coincidence interface of Cu(111) with two sheets of 2H-MoS2, periodic interface cell with 19:12 surface cells, 6.6° between the lattices, MoS₂ strain -0.2% × -0.2% by r2SCAN+rVV10 (remark: not checked against measurements; an idealized interface) → work of separation between the interfacial Cu layer and the rest of the Cu 3.53 J/m²
coincidence interface of Cu(111) with O-terminated α-Al2O3(0001), periodic interface cell with 13:4 surface cells, 13.9° between the lattices, Al₂O₃ strain -4.2% × -4.2% by DFT-r2SCAN (remark: not checked against measurements; an idealized interface; the partner is strained, as a thick film wouldn't be; the bare oxygen-rich face may have a lower form) → work of separation between the interfacial Cu layer and the rest of the Cu 3.16 J/m²
coincidence interface of Cu(111) with C-terminated 3C-SiC(-1-1-1), periodic interface cell with 13:9 surface cells, 13.9° between the lattices, SiC strain -1.4% × -1.4% by DFT-PBEsol (remark: not checked against measurements; an idealized interface) → work of separation between the interfacial Cu layer and the rest of the Cu 3.52 J/m²
coincidence interface of Cu(111) with W(110), 10:8 interface supercell, azimuthal rotation 5.3°, misfit strain of -0.3% and -2.3% taken up by W by RPBE (remark: not checked against measurements; an idealized interface) → work of separation between the interfacial Cu layer and the rest of the Cu 2.26 J/m²
the coincidence interface of Cu(111) with Mo(110), matched at 10:8 surface cells, rotated by 5.3°, Mo strained by 0.3% and -1.7% by RPBE (remark: not checked against measurements; an idealized interface) → work of separation between the interfacial Cu layer and the rest of the Cu 2.17 J/m²